Simulation summary

[r2SCAN meta-GGA] ScSr2SbO6 (space group C2/m, no. 12): Sc quadrupolar coupling magnitude = 1.98 MHz, highest nuclear quadrupole resonance frequency of scandium = 0.385 MHz, electric field gradient V_zz at Sb = 0.57 ×10²¹ V/m², asymmetry parameter of the electric field gradient at Sb = 0.59, Sb quadrupolar coupling magnitude = 7.50 MHz, highest nuclear quadrupole resonance frequency of antimony = 2.12 MHz
[r2SCAN meta-GGA] Ti6IrPd (space group I4/mmm): colour parameter L* = 78, a* = 4, b* (CIELAB color) = 4, chroma C* = 6
[r²SCAN+rVV10] OsRb2Cl5F (space group I4mm, no. 107): maximum spin moment within an atomic sphere = 0.92 μ_B
[r2SCAN meta-GGA] CrRh4Pt (space group Pmmm): N(E_F) with SOC = 1.15 per eV per atom, E_coh (SOC) = 5.03 eV atom⁻¹
[r2SCAN meta-GGA] AcZnLiF6 (space group P312, no. 149): first-neighbor distance r(Li–F) = 2.02 Å, first-neighbor distance r(Zn–F) = 2.02 Å, first-neighbor distance r(Ac–F) = 2.44 Å
[r2SCAN meta-GGA] Gd2Si2O7 (space group P21/c, no. 14): O 2p electron count per atom (filled states) = 5.0, occupied O 2p band centre relative to the VBM = -2.50 eV
[r2SCAN meta-GGA] Zn2Cu4Mg3 (space group C2/m, no. 12): Cu 3d electron count per atom (filled states) = 9.8, Cu 3d-band center vs. E_F (occupied states) = -3.20 eV, Zn 3d electron count per atom (filled states) = 10, Zn 3d-band center vs. E_F (occupied states) = -7.58 eV
[r2SCAN meta-GGA] CaSr8Ba6 (space group R-3, no. 148): E_above_hull = 29 meV per atom, cohesive energy = 1.90 eV atom⁻¹, density ρ = 2.86 g/cm3